Calculated properties

[transition-state theory on HSE06-D3(BJ)//r2SCAN+rVV10] (001)-(2×1) surface of Si, clean away from the reaction site, reaction GaCl2* → GaCl* + Cl* (decomposition of an adsorbed fragment; the group's Cl moves to a surface Si atom that is three or more bonds from its site, and its Ga atom bonds to a surface Si atom that is two bonds from its site) at the two atoms of one dimer (Si-GaCl2 and Si-Cl), cell cross-section 2.36 nm² parallel to the surface (remark: r2SCAN+rVV10 missed its lab check on barriers; a lower path may exist; a state with two lone dangling bonds may have a lower, spin-polarized form; the reference surface isn't in its lowest form): log10 of the rate constant in s⁻¹ from an intermediate at 400 °C = 12.2, log10 of the rate constant in s⁻¹ from an intermediate at 600 °C = 12.2, log10 of the rate constant in s⁻¹ from an intermediate at 800 °C = 12.3, log10 of the rate constant in s⁻¹ from an intermediate at 1000 °C = 12.3
[transition-state theory on HSE06-D3(BJ)//r2SCAN+rVV10] α-cristobalite SiO2(101) with 4.9 single silanols per nm², reaction O-WF5* + H2O → O-WF4(OH)* + HF (co-reactant's ligand exchange; following O-H* + WF6 → O-WF5* + HF; the grafted W is bonded to one O of the surface), 1.63 nm² cell (remark: r2SCAN+rVV10 missed its lab check on barriers): log10 of the rate constant in s⁻¹ from the adsorbed state at 300 °C = 3.4, log10 of the rate constant in s⁻¹ from the adsorbed state at 400 °C = 4.4
[transition-state theory on HSE06-D3(BJ)//r2SCAN+rVV10 with a ωB97M-V cluster correction] H-covered Si(001)-2×1, reaction H* + H* → H2(g) (recombinative desorption) at facing atoms of two dimer rows (Si-H and Ge-H), 2.36 nm² cell (remark: r2SCAN+rVV10 missed its lab check on barriers; the path was followed in a higher electronic state): log10 of the rate constant in s⁻¹ at 400 °C = -8.3, log10 of the rate constant in s⁻¹ at 600 °C = -3.4, log10 of the rate constant in s⁻¹ at 800 °C = -0.3, log10 of the rate constant in s⁻¹ at 1000 °C = 1.9